{"formula": "hexagonal HfRhSn", "sg": "P6̄2m", "case": "Mössbauer hyperfine parameters of 119Sn", "xc": "r²SCAN", "δ(Sn) relative to CaSnO₃ or SnO₂ [mm/s]": 1.45, "nuclear quadrupole splitting of Sn [mm/s]": 0.49, "zz component of the Sn electric-field-gradient tensor in its principal axis system [×10²¹ V/m²]": -5.20, "(Vxx − Vyy)/Vzz at the Sn site": 0.95}
{"formula": "monoclinic Al₂Pd₃Pt₄", "sg": "C2/m", "xc": "r²SCAN", "volume-specific absorption cross-section σ_abs/V of a small sphere in H₂O (400–700 nm) [μm²/μm³]": 15, "volume-specific absorption cross-section σ_abs/V of a small sphere in H₂O (700–1350 nm) [μm²/μm³]": 3.9}
{"formula": "monoclinic As₃P₂Sc₆Se", "sg": "C2/m", "xc": "r²SCAN", "zz component of the P electric-field-gradient tensor in its principal axis system [×10²¹ V/m²]": -0.18, "(Vxx − Vyy)/Vzz at the P site": 0.24, "zz component of the Se electric-field-gradient tensor in its principal axis system [×10²¹ V/m²]": -1.17, "(Vxx − Vyy)/Vzz at the Se site": 0.15}
{"formula": "Hf2VIr3", "sg": "R-3m", "xc": "r²SCAN", "heat of formation [eV/atom]": -0.87}
{"formula": "orthorhombic Ag₂AsF₅O", "sg": "Imm2", "xc": "r²SCAN", "me* (DOS) [m₀]": 0.54, "effective density of states for electrons at T = 300 K [cm^-3]": 1e+19, "ΔE to next CB [eV]": 3.38, "mh* [m₀]": 20, "valence band DOS mass [m₀]": 24, "Nv at 300 K [cm^-3]": 3e+21}
{"formula": "rhombohedral Au₄CuGa₂Y", "sg": "R3̄m", "xc": "r²SCAN", "Ga 4s electron count per atom (filled states)": 1.4, "EF-referenced center of mass of the occupied Ga 4s partial DOS [eV]": -6.76, "Ga 4p electron count per atom (filled states)": 2.5, "EF-referenced center of mass of the occupied Ga 4p partial DOS [eV]": -3.80}
{"formula": "monoclinic Br₃Lu₂N", "sg": "C2/m", "xc": "r2SCAN+rVV10", "m*h,b [m₀]": 1.1}
{"formula": "orthorhombic GeZn₅", "sg": "Cmmm", "xc": "r²SCAN", "DOS at the Fermi level [per eV per atom]": 0.28}